Calculated properties

HSE06 predicts that Ni_i in ZrO2 (#29) has a zero-phonon line for hole capture in charge state +1 of 2.84 eV, a relaxation energy for hole capture in charge state +1 of 1.35 eV, a peak emission energy E_em for hole capture at charge +1 (if radiative) of 1.48 eV and a luminescence band width at 300 K for capture of a hole by the defect with charge +1 of 0.73 eV. r2SCAN with HSE06 band edges gives Si_Ti in Ti2O9P2 (#2) (Wyckoff site 2i, x = 0.14, y = 0.38, z = 0.31) a zero-phonon line for electron capture in charge state +1 of 3.60 eV, a structural relaxation energy after a defect of charge +1 captures an electron of 1.35 eV, an average phonon energy ⟨ħω⟩ for electron trapping at a defect of charge +1 of 74 meV, a lower-bound estimate of the Huang–Rhys parameter S for electron trapping in charge state +1 of 18.2, a classical NMP barrier (e⁻ capture, initial charge state +1) of 0.94 eV and an emission maximum assuming radiative electron capture by a center of charge +1 of 2.25 eV. HSE06 gives N_i in h-BN (#194) a zero-phonon line for electron capture in charge state 0 of 3.51 eV, a structural relaxation energy after a defect of charge 0 captures an electron of 1.39 eV, an emission maximum assuming radiative electron capture by a center of charge 0 of 2.12 eV and an emission FWHM at 300 K for electron capture in charge state 0 of 0.82 eV. r2SCAN with HSE06 band edges gives Ni on Si's site in 3C-SiC (F-43m) a zero-phonon line for electron capture in charge state +1 of 1.32 eV, a structural relaxation energy after a defect of charge +1 captures an electron of 0.27 eV, an average phonon energy ⟨ħω⟩ for electron trapping at a defect of charge +1 of 78 meV, a lower-bound estimate of the Huang–Rhys parameter S for electron trapping in charge state +1 of 3.4, a classical NMP barrier (e⁻ capture, initial charge state +1) of 1.03 eV and an emission maximum assuming radiative electron capture by a center of charge +1 of 1.05 eV. r2SCAN+rVV10 with HSE06 band edges predicts that Si_Al in AlZnSbTe (#160) has a zero-phonon line for hole capture in charge state 0 of 1.57 eV, a relaxation energy for hole capture in charge state 0 of 0.21 eV, a mean phonon energy E_ph for capture of a hole by the 0 charge state of 18 meV, a lower bound on the HR factor for hole capture at charge 0 of 11.5, a classical barrier ΔE_b for non-radiative hole capture in the 0 charge state of 2.20 eV and a peak emission energy E_em for hole capture at charge 0 (if radiative) of 1.36 eV. r2SCAN+rVV10 with HSE06 band edges predicts that Li on Zn's site in MgCdZn2Se4 (I-42m) (remark: further charges may be stable) has a zero-phonon line for electron capture in charge state 0 of 2.07 eV. r2SCAN with HSE06 band edges gives Sb_Ge in Cd2GeSiP4 (#82) a zero-phonon line for hole capture in charge state 0 of 1.52 eV, a relaxation energy for hole capture in charge state 0 of 0.26 eV, a mean phonon energy E_ph for capture of a hole by the 0 charge state of 34 meV, a lower bound on the HR factor for hole capture at charge 0 of 7.6, a classical barrier ΔE_b for non-radiative hole capture in the 0 charge state of 1.54 eV and a peak emission energy E_em for hole capture at charge 0 (if radiative) of 1.26 eV. r2SCAN with HSE06 band edges gives Cl_F in AuLiF4 (#15) (site (0.13, 0.34, 0.18), multiplicity 8, Wyckoff letter f) a zero-phonon line for electron capture in charge state +1 of 3.25 eV, a structural relaxation energy after a defect of charge +1 captures an electron of 0.79 eV, an average phonon energy ⟨ħω⟩ for electron trapping at a defect of charge +1 of 41 meV, a lower-bound estimate of the Huang–Rhys parameter S for electron trapping in charge state +1 of 19.2, a classical NMP barrier (e⁻ capture, initial charge state +1) of 1.90 eV and an emission maximum assuming radiative electron capture by a center of charge +1 of 2.45 eV.